We ran PET-OMat-S (machine-learned potential) on the CuFeHf$_2$(110) surface in P4/mmm (8.8 Å thick film) and found that its γ$_{surf}$ is 1.55 J m-2.

When the (11-20) surface of ScZrPSe in R3m (9.2 Å film) is calculated with HISS (remark: doubtful: it includes the strain energy of another functional's geometry), the γ$_{surf}$ is 1.42 J m-2.

We ran MACE-MPA-0 (machine-learned potential) on the (0001) surface of Cr3C2 in R-3c (4.5 Å film) (remark: doubtful) and found that its γ$_{surf}$ is 2.92 J m-2.

We ran HISS on the Ga$_5$IrSc$_3$(10-10) surface in P-62m (17.1 Å thick film) (remark: doubtful: it includes the strain energy of another functional's geometry) and found that its γ$_{surf}$ is 1.73 J m-2.

We ran r²SCAN on the ZrY$_2$Sb$_3$(110) surface in I4/mmm (12.0 Å thick film) and found that its γ$_{surf}$ is 0.52 J m-2.

When the Ag$_4$Zr(001) surface in Immm (14.5 Å thick film) is calculated with HISS (remark: doubtful: it includes the strain energy of another functional's geometry), the γ$_{surf}$ is 0.82 J m-2.

When the PtScMg(001) surface in Pnma (16.5 Å thick film) is calculated with r²SCAN, the γ$_{surf}$ is 1.32 J m-2.

We ran HSE06 on the CoIr$_3$(11-20) surface in R-3m (8.0 Å thick film) (remark: doubtful: it includes the strain energy of another functional's geometry) and found that its γ$_{surf}$ is 2.97 J m-2.

We ran PBEsol on the SnPdAuAg(110) surface in F-43m (13.8 Å thick film) (remark: doubtful: the cells may differ in a second way, such as a distortion that only some of them made, so their differences needn't come from the stated change) and found that its γ$_{surf}$ is 0.84 J m-2.

We ran r²SCAN on the Ru$_6$WTi$_5$(001) surface in Immm (12.9 Å thick film) and found that its γ$_{surf}$ is 2.51 J m-2.

When the Cu$_2$LaP$_2$(100) surface in I4/mmm (5.8 Å thick film) is calculated with r²SCAN, the γ$_{surf}$ is 1.39 J m-2.

When the (110) surface of BaIr8P4 in I4/m (14.6 Å film) is calculated with r2SCAN+SOC (remark: doubtful: it includes the strain energy of another functional's geometry), the γ$_{surf}$ is 1.87 J m-2.

When the Pt$_4$Co$_3$W$_2$(100) surface in C2/m (12.1 Å thick film) is calculated with PBEsol, the γ$_{surf}$ is 3.10 J m-2.

When the SnPb$_2$STe$_2$(11-20) surface in P3m1 (6.6 Å thick film) is calculated with r2SCAN+rVV10+SOC, the γ$_{surf}$ is 0.47 J m-2.

When Y₆MnSn₂(10-10) surface in P-62m (7.0 Å thick layer) is calculated with PBEsol, the γ$_{surf}$ is 1.15 J m-2.

We ran LDA on the NiCo$_3$(111) surface in Pm-3m (8.0 Å thick film) (remark: doubtful: it includes the strain energy of another functional's geometry) and found that its γ$_{surf}$ is 3.02 J m-2.